Formula; Symmetry; Case; Functional; Electron affinity [eV]; observed
Cu₃S₃TeV; R3m; (11-20) facet, top layer Cu, then S, from the bulk band edges; hybrid DFT (HSE06); 3.31; -
C₄H₇InO₅; Cmcm; (010) facet, top layer 2 H (out of C₂H₂), then 2 C (out of C₂H₂), 4 H, H, 2 C, 4 O, O, 2 H (out of C₂H₂), 2 In, 2 C (out of C₂H₂) and 4 H, from the bulk band edges; hybrid DFT (HSE06); 0.52; -
CoCu₂O₂S₂Sr₂; I4/mmm; (103) facet, top layer CoO, then Sr, from the bulk band edges; DFT (r2SCAN); 2.55; -
polar orthorhombic hafnium dioxide; Pca2₁; (210) facet, top layer HfO, then HfO and O, from the bulk band edges; DFT (r2SCAN); 2.06; HfO2 (phase not stated): electron affinity = 2.5 eV
AgPSr; P6₃/mmc; (10-12) facet, top layer AgP, then 2 Sr, from the bulk band edges; hybrid DFT (HSE06); 2.22; -
Cd₂HgTe₃; Cc; (101) facet, top layer Cd2HgTe3, then Cd2HgTe3, from the bulk band edges; hybrid DFT (HSE06); 4.56; -
Li4Ga3Si3O12Br; P-43n; (211) surface, ending in O over O, half a plane of Li, Li (out of LiO) and GaSiO, from the bulk band edges; hybrid DFT (HSE06); 2.88; -
K2PdCl4; P4/mmm; (110) surface, ending in half a plane of K over Cl, from the bulk band edges; r²SCAN+rVV10; 3.19; -
Ca₂CrMgN₄; Pmn2₁; (110) facet, top layer Mg, then CaN, from the bulk band edges; DFT (r2SCAN); 0.87; -
CuKSe₃Zr; Cmcm; (011) facet, top layer Cu, then 2 Se, from the bulk band edges; DFT (r2SCAN); 4.32; -
Ga2Se5; C2/m; (10-1) surface, ending in half a plane of Se over Se and Se, from the bulk band edges; r²SCAN+rVV10; 4.07; -
CuGaS₄Sn; I-4; (100) facet, top layer half a plane of S, then half a plane of S and CuGaSn, from the bulk band edges; hybrid DFT (HSE06); 4.59; -